First-principles data

| crystal | symmetry | system | method | remark | result |
|---|---|---|---|---|---|
| Zn2Mn3O8 | P63mc | Al substituting for Zn (4-fold site), 1 in 4 | PBE+U | - | total spin moment per cell 19 μB; largest local spin magnetic moment μ_spin 3.326 μB |
| Na3BiSe4 | I-43m | neutral bismuth vacancy, 32-atom host supercell | LDA | doubtful | total spin moment per cell 0.000 μB; largest local spin magnetic moment μ_spin 0.000 μB |
| Mg2CdO3 | C2/m | substitutional phosphorus impurity at the oxygen site (next to 2 Cd and 4 Mg), dopant: P, 8.33% | vdW-DF | doubtful | total spin moment per cell 0.500 μB; largest local spin magnetic moment μ_spin 0.248 μB |
| Mg3ZnSi4N8 | P1 | neutral nitrogen self-interstitial, 32-atom host supercell | PBEsol | - | total spin moment per cell 1 μB; largest local spin magnetic moment μ_spin 0.180 μB |
| Na14Mn2O9 | P-3 | As substituting for O (site 3 of 3), 1 in 9 | AM05+U | - | total spin moment per cell 9 μB; largest local spin magnetic moment μ_spin 4.271 μB |
| indium gallium zinc oxide | R3m | substitutional lead impurity at the gallium site, 1 in every 4 substituted | PBEsol | doubtful | total spin moment per cell 0.017 μB; largest local spin magnetic moment μ_spin 0.003 μB |
| ScGaAl2N4 | P3m1 | Mg substituting for Al (site 1 of 2), 1 in 8 | PBEsol | - | total spin moment per cell 1 μB; largest local spin magnetic moment μ_spin 0.215 μB |
| sodium tetrafluoroaurate(III) | I4/mcm | neutral sodium self-interstitial, 24-atom host supercell | LDA | doubtful | total spin moment per cell 0.054 μB; largest local spin magnetic moment μ_spin 0.018 μB |
| Zn2Sn3O8 | P63mc | substitutional phosphorus impurity at the oxygen site (next to 3 Sn), 1 in every 16 substituted | r2SCAN | - | total spin moment per cell 0.999 μB; largest local spin magnetic moment μ_spin 0.291 μB |
| MoCoSi | F-43m | neutral hydrogen interstitial, 24-atom host supercell | PBEsol | - | total spin moment per cell 3.554 μB; largest local spin magnetic moment μ_spin 0.618 μB |
| SnBiSbTe4 | - | neutral tin vacancy in a sheet, 28-atom host supercell | PBEsol | doubtful: the moment doesn't fit the electron count, so bands are partly filled on this k-mesh | total spin moment per cell 0.983 μB; largest local spin magnetic moment μ_spin 0.036 μB |
| zinc orthosilicate phase II | - | neutral lithium interstitial, 28-atom host supercell | WC | doubtful | total spin moment per cell 0.001 μB; largest local spin magnetic moment μ_spin 0.000 μB |
| TlGaSSe | P-6m2 | substitutional iron impurity at the gallium site, 1 in every 8 substituted | r2SCAN+rVV10 | - | total spin moment per cell 5 μB; largest local spin magnetic moment μ_spin 3.541 μB |
| barium tin tetrafluoride | P4/nmm | neutral fluorine vacancy (next to 1 Sn), 24-atom host supercell | r2SCAN+D3(BJ) | doubtful: the run may have ended in a false, metastable or unconverged electronic or spin state | total spin moment per cell 0.333 μB; largest local spin magnetic moment μ_spin 0.083 μB |
| ordered Sc0.5Al0.5N | Cm | neutral scandium vacancy (site 2 of 3), 36-atom host supercell | LDA | doubtful | total spin moment per cell 0.081 μB; largest local spin magnetic moment μ_spin 0.015 μB |
| HfZrSe4 | P-3m1 | neutral Zr vacancy, 36-atom cell | LDA | doubtful | total spin moment per cell 0.007 μB |
| Li2TaNbO6 | R3 | neutral Ta vacancy, 40-atom cell | PBE | - | total spin moment per cell 4.999 μB; largest local spin magnetic moment μ_spin 0.822 μB |
| Zr2N2ClBr | - | substitutional bismuth impurity at the zirconium site (site 1 of 2) in a sheet, 1 in every 8 substituted | PBE | doubtful: the moment doesn't fit the electron count, so bands are partly filled on this k-mesh | total spin moment per cell 0.554 μB; largest local spin magnetic moment μ_spin 0.046 μB |
| dimagnesium silicate | P-3m1 | substitutional nitrogen impurity at the oxygen site (site 2 of 2), 1 in every 24 substituted | r2SCAN | - | total spin moment per cell 1 μB; largest local spin magnetic moment μ_spin 0.530 μB |
| NaAgCl2 | P3m1 | substitutional zinc impurity at the silver site (site 2 of 3), 1 in every 9 substituted | LDA | doubtful: the moment doesn't fit the electron count, so bands are partly filled on this k-mesh | total spin moment per cell 0.778 μB; largest local spin magnetic moment μ_spin 0.330 μB |
| tripotassium phosphide | P63/mmc | neutral phosphorus vacancy, 24-atom host supercell | PBE | doubtful: the moment doesn't fit the electron count, so bands are partly filled on this k-mesh | total spin moment per cell 0.751 μB; largest local spin magnetic moment μ_spin 0.080 μB |
| Mg3NiF8 | P2/m | neutral hydrogen interstitial, 24-atom host supercell | r2SCAN | - | total spin moment per cell 3 μB; largest local spin magnetic moment μ_spin 1.442 μB |
| NaLiNb2O6 | R3 | substitutional nitrogen impurity at the oxygen site (4-fold site), 1 in every 24 substituted | PBE | - | total spin moment per cell 1 μB; largest local spin magnetic moment μ_spin 0.754 μB |
| BiSbSTe2 | - | substitutional tin impurity at the bismuth site in a sheet, 1 in every 4 substituted | PBEsol | doubtful: the moment doesn't fit the electron count, so bands are partly filled on this k-mesh | total spin moment per cell 0.532 μB; largest local spin magnetic moment μ_spin 0.094 μB |